Relaxed structures from a DFT study of these cases:
- an O vacancy with added N near the interface of orthorhombic HfO2(100) on amorphous SiO2
- an O vacancy near the interface of orthorhombic HfO2(100) on amorphous SiO2

They can include metastable forms and reference structures, such as a clean host or a free molecule. Learned potentials proposed many of the starting structures, and made any amorphous part.

A periodic cell (Hf50NO173Si37, charge +4, net moment 1 μB), relaxed in HSE06:
261
Lattice="11.2608 0 0 0.0512 11.2991 0 0 0 25.829" pbc="T T T"
O 11.164 10.208 -0.001
O 6.715 1.044 0.135
O 2.845 5.98 0.182
O 4.921 7.627 0.198
O 9.263 1.874 0.313
O 0.291 6.705 0.341
O 7.221 8.806 0.264
O 2.435 10.879 0.35
O 4.843 4.086 0.46
Hf 2.426 1.789 0.881
Hf 9.072 4.069 0.927
Hf 1.066 4.884 0.855
Hf 3.525 9.236 1.006
Hf 11.243 8.546 1.133
Hf 4.619 5.851 1.233
Hf 6.804 10.651 1.224
Hf 5.899 2.741 1.347
Hf 10.44 0.566 1.396
Hf 8.191 7.343 1.379
O 4.232 1.547 1.785
O 10.864 3.669 1.847
O 8.759 10.657 1.756
O 6.544 6.137 1.879
O 1.833 8.402 1.895
O 0.947 1.058 2.448
O 7.691 3.286 2.429
O 2.035 3.364 2.412
O 5.345 10.046 2.422
O 9.897 7.868 2.53
O 8.858 5.553 2.578
O 4.154 7.879 2.62
O 6.5 0.985 2.723
O 3.306 5.548 2.688
O 11.006 10.15 2.662
O 0.75 6.072 2.97
O 7.487 8.582 3.004
O 9.789 1.572 3.133
O 5.322 3.881 3.087
O 3.027 10.654 3.055
Hf 2.414 7.257 3.549
Hf 4.608 0.48 3.566
Hf 0.281 2.793 3.561
Hf 7.028 5.046 3.606
Hf 9.232 9.617 3.653
Hf 5.623 8.532 3.924
Hf 1.272 10.792 3.945
Hf 7.947 1.763 3.991
Hf 3.428 4.003 3.966
Hf 10.277 6.237 3.962
O 3.48 1.904 4.499
O 10.32 4.17 4.538
O 5.814 6.47 4.482
O 1.269 8.704 4.522
O 8.101 11.019 4.562
O 9.551 8.033 5.027
O 5.048 10.29 5.044
O 0.519 1.24 5.052
O 7.315 3.504 5.064
O 2.737 5.764 5.107
O 1.668 3.496 5.207
O 8.433 5.768 5.188
O 3.933 8.021 5.244
O 6.163 1.255 5.3
O 10.679 10.29 5.259
O 4.661 4.212 5.719
O 6.931 8.775 5.688
O 0.147 6.453 5.756
O 2.418 10.993 5.767
O 9.151 1.961 5.859
Hf 2.292 1.748 6.234
Hf 9.098 4.037 6.224
Hf 4.561 6.278 6.198
Hf 0.094 8.533 6.212
Hf 6.838 10.812 6.233
Hf 8.092 7.361 6.505
Hf 10.359 0.524 6.56
Hf 5.852 2.835 6.581
Hf 1.383 5.069 6.597
Hf 3.639 9.597 6.572
O 6.393 6.2 7.102
O 4.109 1.716 7.206
O 10.88 3.91 7.242
O 1.905 8.464 7.165
O 8.653 10.768 7.215
O 9.849 7.913 7.62
O 0.787 1.12 7.697
O 7.63 3.419 7.702
O 3.158 5.607 7.659
O 5.4 10.173 7.683
O 8.767 5.636 7.804
O 11.034 10.118 7.849
O 6.484 1.133 7.928
O 2.011 3.344 7.868
O 4.263 7.927 7.864
O 7.497 8.469 8.33
O 5.3 3.912 8.403
O 0.782 6.207 8.375
O 3.051 10.724 8.383
O 9.74 1.682 8.845
Hf 6.923 5.23 8.838
Hf 2.508 7.359 8.811
Hf 9.2 9.606 8.81
Hf 4.681 0.599 8.886
Hf 0.229 2.859 8.905
Hf 10.17 6.342 9.107
Hf 3.489 3.951 9.229
Hf 5.684 8.646 9.239
Hf 1.239 10.764 9.197
Hf 7.757 2.019 9.259
O 5.648 6.579 9.701
O 1.332 8.717 9.8
O 3.503 1.89 9.936
O 10.419 4.354 9.937
O 8.249 11.246 9.98
O 2.755 5.732 10.176
O 9.626 8.051 10.199
O 0.531 1.213 10.342
O 5.075 10.394 10.346
O 7.235 3.781 10.364
O 8.4 5.941 10.353
O 10.675 10.225 10.377
O 6.126 1.453 10.53
O 1.664 3.422 10.492
O 3.812 8.124 10.626
O 7.041 8.982 10.857
Hf 9.873 0.675 11.072
O 4.608 4.256 11.053
O 0.091 6.573 11.103
O 2.36 10.842 11.099
O 8.808 2.292 11.323
Hf 4.452 6.326 11.428
Hf 0.121 8.558 11.421
Hf 9.006 4.322 11.521
Hf 1.268 5.078 11.524
Hf 6.732 10.981 11.532
Hf 2.263 1.548 11.581
Hf 8.195 7.559 11.729
Hf 6 3.06 12.058
O 6.388 6.378 12.124
Hf 3.618 9.612 12.179
O 10.904 3.953 12.451
O 8.578 10.93 12.544
O 2.658 6.011 12.693
O 9.75 8.652 12.747
N 11.024 0.35 12.892
O 3.705 1.046 12.854
O 8.86 5.921 12.954
O 1.408 8.763 12.959
O 5.35 10.389 13.022
O 0.895 0.899 13.096
O 6.28 1.266 13.057
O 4.598 7.676 13.143
O 1.977 3.391 13.246
O 7.521 3.937 13.174
O 7.267 8.345 13.407
O 4.682 3.439 13.519
Si 6.117 7.26 13.533
Si 9.291 9.953 13.638
Si 4.971 0.553 13.766
Si 0.43 3.812 13.858
O 10.745 10.783 13.863
Si 7.889 5.253 14.134
O 3.176 9.916 14.127
O 0.736 5.378 14.215
Si 3.333 3.52 14.34
Si 2.251 6.047 14.308
O 6.565 6.109 14.601
Si 1.958 8.983 14.561
O 11.023 2.787 14.806
O 3.18 4.971 15.03
O 2.318 7.456 14.988
O 8.717 9.743 15.09
O 4.902 0.773 15.36
O 2.937 2.373 15.387
O 8.808 5.058 15.424
O 1.143 9.447 15.854
O 0.417 0.538 16.037
Si 11.01 1.958 16.209
Si 4.161 1.881 16.346
O 9.439 7.492 16.256
O 5.022 3.258 16.487
Si 8.968 9.024 16.541
O 9.454 1.769 16.556
Si 9.38 5.934 16.697
Si 0.414 10.47 16.887
O 10.784 5.242 17.104
O 7.448 3.263 17.248
O 10.2 9.849 17.181
O 0.548 2.856 17.268
O 7.593 9.105 17.395
Si 5.984 3.715 17.722
O 3.705 1.407 17.813
Si 8.63 2.352 17.823
O 8.509 5.787 18.01
Si 11.034 3.99 18.129
O 6.005 5.281 18.144
O 1.054 10.856 18.324
O 7.993 1.138 18.651
O 9.665 3.289 18.652
Si 6.99 8.97 18.925
O 5.532 2.819 18.974
Si 7.261 5.918 19.001
O 5.383 9.103 19.197
Si 4.263 1.879 19.295
O 0.711 4.374 19.337
O 7.251 7.462 19.408
O 10.081 0.074 19.706
O 1.302 6.918 19.709
O 7.795 10.061 19.799
Si 0.367 10.831 19.814
Si 8.494 0.188 19.86
O 4.752 0.578 20.082
O 0.358 9.283 20.194
O 3.277 2.677 20.314
O 7.455 5.071 20.352
Si 1.211 5.455 20.387
O 2.988 8.84 20.421
Si 1.493 8.242 20.619
Si 4.599 8.821 20.61
O 2.68 5.118 20.921
O 1.065 0.375 20.974
O 8.177 0.924 21.243
O 5.112 4.284 21.194
O 5.051 7.44 21.331
Si 3.585 3.887 21.383
Si 6.61 4.608 21.648
Si 4.727 0.215 21.664
O 0.205 5.491 21.656
O 5.047 9.937 21.696
O 7.312 3.281 22.22
O 1.114 7.89 22.158
O 3.299 0.511 22.307
Si 1.706 0.632 22.429
O 5.843 1.075 22.448
Si 7.336 1.682 22.358
O 6.481 5.78 22.764
Si 0.443 6.573 22.829
Si 5.417 6.998 22.841
O 3.364 3.628 22.975
O 1.366 2.088 23.066
O 1.264 10.867 23.581
O 4.071 6.632 23.658
O 10.331 6.721 23.659
O 6.134 8.197 23.698
O 8.125 1.401 23.755
O 1.57 6.128 23.893
Si 2.491 2.788 24.036
Si 2.795 6.89 24.632
O 3.295 1.693 24.904
O 2.608 8.418 25.149
Si 7.909 1.89 25.237
Si 10.115 6.388 25.231
Si 5.861 8.651 25.193
Si 1.147 11.044 25.162
O 1.862 3.517 25.419
O 10.607 4.726 25.473
O 7.406 3.38 25.63
O 5.191 10.069 25.617
O 0.59 1.198 25.738
O 8.586 5.846 25.81
O 9.622 7.943 25.821

A periodic cell (Hf50NO173Si37, charge +3, net moment 2 μB), relaxed in HSE06:
261
Lattice="11.2608 0 0 0.0512 11.2991 0 0 0 25.829" pbc="T T T"
O 9.629 7.942 0.002
O 11.166 10.208 0.036
O 6.718 1.04 0.148
O 2.842 5.996 0.152
O 4.924 7.644 0.2
O 9.27 1.857 0.281
O 0.31 6.719 0.323
O 7.227 8.814 0.261
O 2.446 10.9 0.386
O 4.856 4.098 0.453
Hf 2.422 1.803 0.91
Hf 9.079 4.063 0.921
Hf 1.072 4.908 0.902
Hf 3.537 9.262 1.052
Hf 4.612 5.864 1.224
Hf 11.251 8.54 1.156
Hf 6.813 10.651 1.244
Hf 5.897 2.742 1.346
Hf 10.434 0.571 1.417
Hf 8.191 7.342 1.379
O 4.234 1.551 1.79
O 10.867 3.656 1.846
O 8.766 10.662 1.762
O 6.541 6.142 1.876
O 1.845 8.395 1.899
O 7.693 3.277 2.419
O 2.032 3.359 2.425
O 5.332 10.03 2.411
O 0.951 1.054 2.468
O 9.897 7.861 2.535
O 8.86 5.548 2.565
O 4.159 7.858 2.622
O 6.491 0.972 2.728
O 3.283 5.535 2.659
O 11.006 10.149 2.679
O 0.746 6.067 2.948
O 7.492 8.592 2.99
O 9.788 1.573 3.128
O 5.328 3.885 3.078
O 3.025 10.639 3.051
Hf 4.605 0.47 3.574
Hf 0.283 2.787 3.58
Hf 7.037 5.039 3.602
Hf 2.422 7.254 3.563
Hf 9.246 9.611 3.675
Hf 5.635 8.52 3.923
Hf 7.946 1.755 3.997
Hf 3.44 4.001 3.968
Hf 10.276 6.231 3.968
Hf 1.266 10.794 3.968
O 3.49 1.904 4.483
O 10.321 4.17 4.528
O 5.824 6.457 4.477
O 1.264 8.703 4.507
O 8.103 11.008 4.553
O 9.556 8.025 5.025
O 5.063 10.277 5.024
O 0.522 1.245 5.072
O 7.311 3.502 5.06
O 2.759 5.755 5.094
O 1.682 3.492 5.194
O 8.443 5.758 5.179
O 3.943 8.009 5.224
O 6.182 1.241 5.308
O 10.684 10.292 5.288
O 4.675 4.194 5.719
O 0.167 6.455 5.728
O 6.941 8.754 5.673
O 9.146 1.954 5.805
O 2.446 10.995 5.751
Hf 2.312 1.746 6.237
Hf 9.095 4.019 6.227
Hf 4.586 6.269 6.198
Hf 0.096 8.539 6.223
Hf 6.855 10.793 6.236
Hf 8.106 7.352 6.518
Hf 10.346 0.559 6.622
Hf 5.87 2.815 6.597
Hf 1.385 5.065 6.586
Hf 3.651 9.589 6.559
O 6.413 6.175 7.108
O 1.932 8.445 7.111
O 4.145 1.681 7.173
O 10.903 3.906 7.195
O 8.65 10.742 7.23
O 3.173 5.591 7.645
O 9.869 7.898 7.605
O 5.409 10.147 7.643
O 0.856 1.086 7.699
O 7.647 3.378 7.723
O 2.009 3.332 7.849
O 8.768 5.611 7.78
O 4.294 7.895 7.821
O 11.027 10.132 7.886
O 6.529 1.095 7.954
O 0.799 6.191 8.342
O 7.522 8.469 8.311
O 5.308 3.9 8.388
O 3.081 10.687 8.387
O 9.757 1.659 8.544
Hf 6.945 5.167 8.844
Hf 2.528 7.374 8.79
Hf 4.735 0.563 8.873
Hf 0.201 2.821 8.879
Hf 9.215 9.612 8.853
Hf 10.183 6.299 9.078
Hf 3.487 3.991 9.174
Hf 5.702 8.601 9.218
Hf 1.258 10.773 9.207
Hf 7.852 1.94 9.308
O 5.682 6.52 9.692
O 1.3 8.721 9.665
O 3.558 1.922 9.835
O 10.341 4.275 9.849
O 9.606 8.017 10.139
O 8.354 11.214 10.133
O 2.757 5.755 10.16
O 8.4 5.886 10.345
O 5.225 10.373 10.262
O 0.557 1.218 10.355
O 7.225 3.693 10.413
O 1.693 3.438 10.465
O 3.9 8.104 10.526
O 10.751 10.231 10.464
O 6.156 1.379 10.571
O 7.099 8.953 10.846
O 4.558 4.226 11.035
O 0.035 6.457 11.004
O 2.508 10.941 11.101
O 8.991 2.222 11.183
Hf 10.009 0.566 11.413
Hf 4.452 6.318 11.416
Hf 0.138 8.456 11.352
Hf 2.407 1.631 11.46
Hf 9 4.263 11.503
Hf 1.316 5.087 11.528
Hf 6.724 10.891 11.546
Hf 8.201 7.501 11.725
Hf 5.884 3.021 12.105
O 6.368 6.359 12.127
O 1.779 8.384 12.302
Hf 3.43 9.449 12.251
O 10.917 3.901 12.392
O 4.015 1.523 12.703
O 2.695 6.015 12.704
O 9.79 8.392 12.719
O 9.098 10.812 12.847
N 0.129 0.803 13.022
O 8.839 5.841 12.954
O 5.164 10.489 13.005
O 6.46 1.218 13.111
O 1.998 3.541 13.238
O 7.497 3.87 13.176
O 4.586 7.685 13.168
O 1.3 0.999 13.283
O 7.237 8.352 13.372
Si 6.11 7.251 13.53
O 4.738 3.803 13.613
Si 5.029 0.671 13.712
Si 0.426 3.881 13.81
Si 9.737 9.628 13.816
O 2.738 9.996 14.047
Si 7.861 5.197 14.132
O 0.627 5.483 14.054
O 0.079 9.63 14.157
Si 2.102 6.231 14.252
Si 3.335 3.781 14.355
O 6.57 6.105 14.599
O 11.087 2.871 14.816
Si 1.551 9.255 14.832
O 1.855 7.645 14.876
O 3.009 5.2 15.088
O 8.864 9.557 15.141
O 4.828 0.885 15.299
O 2.954 2.587 15.368
O 8.762 5.041 15.453
O 0.238 0.479 15.942
Si 10.98 1.966 16.16
Si 4.139 2.003 16.313
O 9.539 7.415 16.412
O 1.467 9.605 16.409
O 9.411 1.871 16.475
O 5.049 3.338 16.524
Si 9.048 8.949 16.637
Si 9.383 5.844 16.749
O 10.772 5.099 17.108
Si 0.383 10.598 17.066
O 0.555 2.744 17.288
O 7.451 3.267 17.343
O 10.23 9.826 17.311
O 7.64 9.05 17.441
O 3.671 1.498 17.774
Si 8.635 2.316 17.821
Si 5.988 3.733 17.789
O 8.541 5.704 18.089
Si 11.05 3.878 18.157
O 6.021 5.291 18.234
O 0.768 0.017 18.44
O 8.053 1.018 18.556
O 9.694 3.17 18.709
Si 6.974 8.922 18.938
O 5.518 2.809 19.015
Si 7.299 5.893 19.078
O 5.357 9.008 19.154
Si 4.212 1.904 19.283
O 0.718 4.313 19.359
O 7.305 7.443 19.467
O 1.244 6.889 19.666
O 7.649 10.065 19.85
Si 8.371 0.172 19.895
Si 0.267 10.923 19.918
O 0.463 9.341 19.98
O 9.985 11.251 20.022
O 4.65 0.574 20.055
O 3.257 2.714 20.325
O 7.474 5.056 20.439
Si 1.178 5.442 20.381
O 2.987 8.757 20.404
Si 1.463 8.237 20.536
Si 4.59 8.783 20.584
O 2.651 5.149 20.935
O 0.955 0.414 21.097
O 7.952 1.055 21.152
O 5.086 4.346 21.208
O 5.081 7.434 21.333
Si 3.564 3.923 21.398
Si 4.655 0.206 21.639
O 0.174 5.502 21.649
O 5.014 9.934 21.641
Si 6.575 4.637 21.715
O 0.967 7.957 22.058
O 3.239 0.478 22.309
O 7.205 3.308 22.35
Si 7.212 1.706 22.389
Si 1.665 0.648 22.51
O 5.728 1.085 22.464
O 6.468 5.814 22.822
Si 0.4 6.623 22.794
Si 5.413 7.038 22.861
O 3.347 3.651 22.988
O 1.356 2.11 23.134
O 1.247 10.863 23.638
O 8.057 1.358 23.738
O 4.059 6.686 23.658
O 10.304 6.726 23.656
O 6.124 8.251 23.697
O 1.567 6.24 23.831
Si 2.498 2.816 24.077
Si 2.781 6.945 24.633
O 3.308 1.717 24.926
Si 7.904 1.875 25.228
Si 10.122 6.392 25.235
O 2.611 8.464 25.167
Si 5.858 8.677 25.204
Si 1.151 11.044 25.216
O 1.871 3.541 25.455
O 10.622 4.738 25.487
O 7.414 3.371 25.616
O 5.193 10.092 25.632
O 0.593 1.205 25.766
O 8.59 5.845 25.804

A periodic cell (Hf50NO173Si37, charge +3, net moment 2 μB), relaxed in HSE06:
261
Lattice="11.2608 0 0 0.0512 11.2991 0 0 0 25.829" pbc="T T T"
O 9.628 7.943 0.003
O 11.166 10.207 0.033
O 6.718 1.039 0.147
O 2.843 5.996 0.15
O 4.924 7.642 0.197
O 9.27 1.857 0.281
O 0.309 6.719 0.324
O 7.226 8.813 0.261
O 2.445 10.899 0.384
O 4.854 4.095 0.453
Hf 2.421 1.802 0.908
Hf 9.079 4.062 0.92
Hf 1.072 4.908 0.902
Hf 3.536 9.261 1.05
Hf 4.612 5.863 1.222
Hf 11.25 8.54 1.155
Hf 6.812 10.649 1.243
Hf 5.896 2.74 1.345
Hf 10.433 0.57 1.415
Hf 8.19 7.34 1.378
O 4.233 1.548 1.79
O 10.867 3.654 1.846
O 8.766 10.66 1.761
O 6.541 6.139 1.875
O 1.844 8.393 1.898
O 7.693 3.273 2.419
O 2.032 3.355 2.425
O 5.332 10.027 2.411
O 0.95 1.051 2.467
O 9.896 7.858 2.534
O 8.859 5.544 2.563
O 4.159 7.854 2.619
O 6.49 0.969 2.727
O 3.283 5.531 2.657
O 11.005 10.147 2.678
O 0.746 6.063 2.946
O 7.491 8.589 2.989
O 9.787 1.57 3.128
O 5.327 3.88 3.078
O 3.023 10.636 3.05
Hf 4.604 0.466 3.573
Hf 0.283 2.783 3.579
Hf 7.036 5.035 3.601
Hf 2.422 7.25 3.56
Hf 9.245 9.608 3.673
Hf 5.634 8.517 3.92
Hf 7.946 1.751 3.997
Hf 3.439 3.997 3.965
Hf 10.275 6.228 3.966
Hf 1.265 10.79 3.968
O 3.488 1.899 4.483
O 10.321 4.165 4.529
O 5.823 6.453 4.474
O 1.261 8.699 4.504
O 8.101 11.003 4.553
O 9.554 8.021 5.022
O 5.061 10.273 5.024
O 0.52 1.24 5.074
O 7.309 3.497 5.059
O 2.757 5.75 5.09
O 1.681 3.486 5.192
O 8.442 5.753 5.175
O 3.94 8.005 5.22
O 6.182 1.236 5.307
O 10.682 10.288 5.288
O 4.672 4.189 5.717
O 0.166 6.45 5.726
O 6.938 8.749 5.671
O 9.145 1.948 5.807
O 2.442 10.989 5.751
Hf 2.311 1.74 6.237
Hf 9.095 4.013 6.225
Hf 4.583 6.265 6.194
Hf 0.095 8.533 6.22
Hf 6.852 10.787 6.235
Hf 8.103 7.345 6.513
Hf 10.344 0.552 6.623
Hf 5.865 2.809 6.596
Hf 1.384 5.058 6.583
Hf 3.65 9.584 6.557
O 6.411 6.167 7.102
O 1.932 8.439 7.106
O 4.144 1.671 7.17
O 10.9 3.898 7.197
O 8.646 10.735 7.228
O 3.171 5.584 7.64
O 9.867 7.891 7.6
O 5.41 10.14 7.646
O 0.855 1.078 7.705
O 7.645 3.373 7.721
O 2.006 3.326 7.846
O 8.767 5.604 7.775
O 4.295 7.888 7.815
O 11.023 10.125 7.887
O 6.523 1.091 7.958
O 0.799 6.184 8.338
O 7.52 8.458 8.305
O 5.308 3.895 8.386
O 3.08 10.675 8.386
O 9.753 1.652 8.552
Hf 6.944 5.163 8.84
Hf 2.529 7.367 8.785
Hf 9.211 9.596 8.845
Hf 4.73 0.553 8.88
Hf 0.201 2.812 8.881
Hf 10.185 6.288 9.073
Hf 3.487 3.98 9.173
Hf 5.699 8.601 9.216
Hf 1.257 10.765 9.21
Hf 7.841 1.942 9.305
O 5.686 6.519 9.688
O 1.296 8.71 9.659
O 3.553 1.918 9.82
O 10.339 4.266 9.849
O 9.609 8.005 10.132
O 8.356 11.213 10.122
O 2.759 5.747 10.153
O 8.401 5.877 10.34
O 5.222 10.367 10.278
O 0.534 1.207 10.37
O 7.22 3.693 10.414
O 1.69 3.429 10.464
O 3.899 8.1 10.513
O 10.756 10.214 10.471
O 6.163 1.37 10.586
O 7.106 8.953 10.834
O 4.557 4.22 11.035
O 0.038 6.445 11
O 2.509 10.936 11.083
O 8.979 2.22 11.182
Hf 9.975 0.552 11.374
Hf 4.452 6.314 11.409
Hf 0.141 8.441 11.354
Hf 2.404 1.624 11.469
Hf 9.003 4.26 11.503
Hf 1.323 5.08 11.527
Hf 6.736 10.881 11.569
Hf 8.197 7.492 11.71
Hf 5.892 3.023 12.108
O 6.366 6.354 12.123
Hf 3.439 9.459 12.23
O 1.793 8.385 12.287
O 10.917 3.903 12.4
O 3.983 1.502 12.725
O 2.705 6.022 12.691
O 9.785 8.366 12.71
O 9.021 10.767 12.784
O 8.838 5.84 12.947
O 5.169 10.484 13.017
O 11.101 0.851 13.128
N 1.046 1.072 13.132
O 6.441 1.226 13.124
O 2.006 3.567 13.246
O 7.5 3.869 13.179
O 4.588 7.691 13.159
O 7.236 8.353 13.358
Si 6.11 7.252 13.523
O 4.739 3.798 13.614
Si 5.015 0.667 13.724
Si 0.433 3.903 13.816
Si 9.705 9.621 13.782
O 0.634 5.51 14.036
O 2.707 10.047 14.004
Si 7.864 5.2 14.13
O 0.056 9.647 14.101
Si 2.111 6.254 14.236
Si 3.338 3.799 14.36
O 6.572 6.109 14.595
O 1.862 7.676 14.841
Si 1.53 9.281 14.787
O 11.104 2.926 14.856
O 3.017 5.226 15.082
O 8.857 9.566 15.125
O 4.813 0.885 15.31
O 2.947 2.605 15.372
O 8.769 5.055 15.449
O 0.257 0.508 15.939
Si 10.988 1.989 16.174
Si 4.13 2.014 16.316
O 9.543 7.431 16.408
O 1.448 9.615 16.367
O 9.418 1.881 16.483
O 5.043 3.347 16.521
Si 9.047 8.965 16.625
Si 9.386 5.859 16.746
Si 0.386 10.613 17.049
O 10.772 5.113 17.114
O 0.553 2.75 17.32
O 7.447 3.279 17.331
O 10.226 9.853 17.291
O 7.64 9.063 17.431
O 3.662 1.512 17.778
Si 8.631 2.332 17.821
Si 5.985 3.745 17.783
O 8.537 5.72 18.08
Si 11.044 3.894 18.17
O 6.018 5.303 18.226
O 0.789 0.003 18.431
O 8.04 1.039 18.557
O 9.681 3.192 18.714
Si 6.976 8.936 18.93
O 5.516 2.823 19.011
Si 7.295 5.906 19.07
O 5.359 9.024 19.151
Si 4.21 1.917 19.284
O 0.712 4.329 19.37
O 7.302 7.456 19.459
O 1.252 6.902 19.672
O 7.659 10.074 19.84
Si 8.375 0.186 19.887
Si 0.273 10.93 19.909
O 0.453 9.347 19.991
O 9.992 11.276 19.991
O 4.652 0.586 20.053
O 3.256 2.724 20.328
O 7.471 5.068 20.43
Si 1.18 5.456 20.388
O 2.987 8.778 20.405
Si 1.465 8.25 20.542
Si 4.591 8.797 20.581
O 2.65 5.157 20.944
O 0.957 0.42 21.092
O 7.962 1.054 21.156
O 5.086 4.352 21.209
O 5.078 7.446 21.329
Si 3.564 3.93 21.403
Si 4.658 0.217 21.637
O 5.021 9.947 21.639
Si 6.577 4.645 21.709
O 0.171 5.517 21.652
O 0.975 7.967 22.067
O 3.24 0.484 22.306
O 7.214 3.316 22.339
Si 7.217 1.715 22.385
Si 1.666 0.653 22.506
O 5.73 1.099 22.459
O 6.47 5.823 22.815
Si 0.401 6.633 22.799
Si 5.412 7.045 22.856
O 3.349 3.655 22.992
O 1.357 2.115 23.131
O 1.247 10.867 23.634
O 8.058 1.365 23.736
O 4.059 6.689 23.653
O 10.304 6.734 23.659
O 6.123 8.257 23.694
O 1.567 6.241 23.833
Si 2.498 2.818 24.077
Si 2.783 6.946 24.631
O 3.308 1.716 24.925
Si 7.903 1.876 25.228
Si 10.121 6.393 25.235
O 2.612 8.465 25.165
Si 5.857 8.677 25.202
Si 1.15 11.045 25.213
O 1.871 3.54 25.456
O 10.622 4.738 25.487
O 7.413 3.371 25.617
O 5.192 10.091 25.633
O 0.592 1.205 25.765
O 8.59 5.844 25.803
